NbVWMo2 in P21/m / r²SCAN / interband contribution to ε_2 at 3 eV: 20 / interband contribution to ε_2 at 5 eV: 19
Ti2Ni9Ge in P4/mmm / r²SCAN / interband contribution to ε_2 at 0.5 eV: 21 / interband contribution to ε_2 at 0.75 eV: 43 / interband contribution to ε_2 at 1 eV: 53 / interband contribution to ε_2 at 1.25 eV: 55 / interband contribution to ε_2 at 1.5 eV: 59 / interband contribution to ε_2 at 2 eV: 32
A15 W3Si / r²SCAN / interband contribution to ε_2 at 0.5 eV: 68 / interband contribution to ε_2 at 0.75 eV: 35 / interband contribution to ε_2 at 1 eV: 31 / interband contribution to ε_2 at 1.25 eV: 28 / interband contribution to ε_2 at 1.5 eV: 17 / interband contribution to ε_2 at 2 eV: 24
Sr5InGa5 in P-6m2 / r²SCAN / interband contribution to ε_2 at 3 eV: 9.8 / interband contribution to ε_2 at 5 eV: 5.1